DFT results

With TASK, we obtain for V_O near the a-La2O3/a-SiO2 interface (z = 4.9 Å into a-La2O3 (z = 0 at interface 2), bonding neighbors: 4 La) (remark: one site in one model; shallow levels aren't counted; the defect moves or rebonds away from this site; a lower structure may be missing) a stable charge state at the a-La2O3 VBM of 2 e and a stable charge state at the CBM of amorphous La2O3 of 0.00 e.